{"formula": "magnesium phosphide (Mg3P2)", "sg": "P42/nmc, #137", "xc": "r2SCAN+rVV10", "ρ_calc [g/cm³]": 2.07, "formation energy with respect to competing phases [meV/atom]": 25, "crystal binding energy relative to isolated atoms [eV/atom]": 3.29, "measured": "Mg3P2 (Ia-3): density = 2.055 g/cm³"}
{"formula": "Mg2Ge3O8", "sg": "P4332, #212", "xc": "r2SCAN", "electronic contribution to the dielectric constant from r2SCAN": 3.23}
{"formula": "ordered Hg0.5Cd0.25Zn0.25S", "sg": "I-42m, #121", "xc": "r2SCAN+rVV10", "ΔEf [eV/atom]": -0.5}
{"formula": "BeGa2O4", "sg": "P21/m, #11", "xc": "HSE06", "calculated direct gap Eg^dir [eV]": 4.84}
{"formula": "SrGaP(001) surface", "sg": "Pnma, #62", "xc": "r2SCAN", "vacuum work function [eV]": 3.6}
{"formula": "ordered Mg0.875Cd0.0625Zn0.0625O", "sg": "P4/mmm, #123", "xc": "r2SCANh", "ρ_calc [g/cm³]": 4.21, "formation energy with respect to competing phases [meV/atom]": 37}
{"formula": "Y2Ge5", "sg": "Pmmn, #59", "xc": "r2SCAN", "rms Fermi velocity [10⁵ m/s]": 7.61, "plasma energy along the a direction [eV]": 6.05, "ωp (E ∥ b) [eV]": 5.70, "ħω_p,c [eV]": 1.59}
{"formula": "MgMoO4·H2O", "sg": "P-1, #2", "xc": "r2SCAN", "1/α at 30.4 nm (TDDFT) [nm]": 22.7, "1/α at 58.4 nm (TDDFT) [nm]": 10.6, "TD-DFT reflectivity R at λ = 30.4 nm [%]": 0.38, "TD-DFT reflectivity R at λ = 58.4 nm [%]": 5.7}
{"formula": "Hf2ZrN4", "sg": "Cmcm", "xc": "r2SCAN", "r2SCAN phonon thermal conductivity in the a direction at room temperature from Boltzmann transport theory [W/(m K)]": 19.88, "BTE-calculated b-direction phonon thermal conductivity κph at room temperature in r2SCAN [W/(m K)]": 9.94, "lattice thermal conductivity along [001] at room temperature obtained by solving the BTE with r2SCAN force constants [W/(m K)]": 8.42, "phonon mean free path at which the normalized cumulative κL reaches 0.5 (BTE with r2SCAN, T = 300 K) [nm]": 18.7, "Tr(κL)/3 of the isotopically pure material at room temperature (BTE, r2SCAN functional) [W/(m K)]": 12.90, "4-phonon to total scattering rate ratio for heat-carrying modes (phonon BTE, r2SCAN, 300 K) [%]": 10.2}
{"formula": "Nb2CuAl3(331) surface", "sg": "P4332, #212", "xc": "r2SCAN", "E_surf [J m-2]": 2.4}
{"formula": "Ca3MoO6", "sg": "Cmc21, #36", "xc": "r2SCAN", "static dielectric constant κ": 8}
{"formula": "BaCaTi2O6", "sg": "Pmm2", "xc": "r2SCAN", "net magnetic moment μ [Bohr magnetons per atom]": 0.0}
{"formula": "Sr2MnHfO6", "sg": "I4/m, #87", "xc": "r2SCAN", "G [GPa]": 96, "Young's modulus of elasticity [GPa]": 246}
{"formula": "TiTaMo", "sg": "I4mm, #107", "xc": "r2SCAN, from the optical spectrum", "Drude plasma frequency [eV]": 5.39}
{"formula": "HfSnO4", "sg": "Cmmm, #65", "xc": "HSE06", "calculated direct gap Eg^dir [eV]": 4.12}
{"formula": "Mn3CoSi", "sg": "P213, #198", "xc": "r2SCAN+DMFT at 600 K with a fixed double counting", "visible light transmittance of a 10 nm metal film (DMFT) [%]": 20, "calculated paramagnetic-state gap in the dynamical mean-field theory calculation of optical properties [eV]": 0.0, "ratio of DMFT to DFT optical spectral weight up to 0.5 eV [%]": 73, "α_DMFT(λ = 5000 nm) [per μm]": 24.9, "reflectivity at 5000 nm (DMFT) [%]": 82, "α_sol (flat surface, DMFT) [%]": 36.9}
{"formula": "CaBe2Se3", "sg": "Cc, #9", "xc": "HSE06", "ΔEf [eV/atom]": -1.2}
{"formula": "Ta4Nb4Ru", "sg": "R3", "xc": "r2SCAN+rVV10", "ρ_calc [g/cm³]": 12.77, "formation energy with respect to competing phases [meV/atom]": 39, "crystal binding energy relative to isolated atoms [eV/atom]": 7.59, "DOS at the Fermi level [per eV per atom]": 0.92}
{"formula": "FeCo3Ni3", "sg": "R3, #146", "xc": "r2SCAN", "G [GPa]": 95, "Young's modulus of elasticity [GPa]": 248}
{"formula": "La6Fe11Al3", "sg": "I4cm, #108", "xc": "r2SCAN", "ΔEf [eV/atom]": -0.1}
{"formula": "ErPdCu4", "sg": "F-43m, #216", "xc": "r2SCAN", "ρ_calc [g/cm³]": 10.36, "formation energy with respect to competing phases [meV/atom]": -23, "DOS at the Fermi level [per eV per atom]": 0.62}
{"formula": "ordered Sc0.5In0.5N", "sg": "Pna21, #33", "xc": "HSE06", "ΔEf [eV/atom]": -0.9}
{"formula": "Sc5S6", "sg": "C2/m, #12", "xc": "phonons alone in r2SCAN, at 300 K", "electron λ_mfp (300 K, r2SCAN, any SOC correction applied) [nm]": 5.8, "phonon-limited electrical resistivity at room temperature (r2SCAN, including any spin-orbit correction) [μΩ·cm]": 28.67}
{"formula": "Ti4Ga2CN", "sg": "P-3m1, #164", "xc": "r2SCAN, with independent particles", "thin-film extinction coefficient (k) at λ = 365 nm": 2.39, "film RI at 365 nm": 2.54}